| formula | symmetry | case | theory | result | measured |
|---|---|---|---|---|---|
| Ni4Zn3Al | I4/mmm | lattice parameters set to Pt4Zn3Al values | r²SCAN | electronic density of states near the Fermi level (within about 0.2 eV) 0.424 states/eV per atom | - |
| Hf2Ir | I4/mmm | - | GGA-PBEsol | electronic density of states near the Fermi level (within about 0.2 eV) 0.643 states/eV per atom; mean Fermi velocity ⟨vF⟩ 4.044 10⁵ m/s; Hill-averaged shear modulus GH 60.07 GPa; VRH Young's modulus 161.7 GPa; elastic tensor component C11 221.2 GPa; elastic tensor component C12 172.5 GPa | - |
| BaMgYWO6 | Cm | - | LDA | electronic density of states near the Fermi level (within about 0.2 eV) 0.533 states/eV per atom | - |
| Mg3Cu2Pb | P4/mmm | - | WC | electronic density of states near the Fermi level (within about 0.2 eV) 0.318 states/eV per atom | - |
| Cu2Sb-type manganese aluminum germanide | P4/nmm | -1% (110) biaxial strain | rev-vdW-DF2 | electronic density of states near the Fermi level (within about 0.2 eV) 0.605 states/eV per atom; spin polarisation of the electronic states near the Fermi level -53.45 %; highest spin magnetic moment among all atomic sites 1.747 μB; strain-induced change in total energy 2.805 meV/atom; mean in-plane normal stress in the tension-positive convention -2.896 GPa | unstrained MnAlGe (Cu2Sb type, P4/nmm): ordered moment 1.7 μB (for Mn, M(I) site) |
| RuRhCdSn | F-43m | lattice parameters set to RuRhZnSn values | SOGGA11 | electronic density of states near the Fermi level (within about 0.2 eV) 0.330 states/eV per atom; mean Fermi velocity ⟨vF⟩ 6.939 10⁵ m/s | - |
| 1T-platinum ditelluride | - | uniaxial [11-20] strain of +1%, laterally clamped | HSE06 | electronic density of states near the Fermi level (within about 0.2 eV) 0.314 states/eV per atom; mean Fermi velocity ⟨vF⟩ 5.311 10⁵ m/s; strain-induced change in total energy 1.319 meV/atom; σ_uniaxial (tensile > 0) 1.611 GPa | - |
| YNi2Si2 | I4/mmm | - | GGA-PBEsol | electronic density of states near the Fermi level (within about 0.2 eV) 0.613 states/eV per atom; Hill-averaged shear modulus GH 76.32 GPa; VRH Young's modulus 195.5 GPa; elastic tensor component C11 251.1 GPa; elastic tensor component C12 73.73 GPa; elastic tensor component C13 112.2 GPa | - |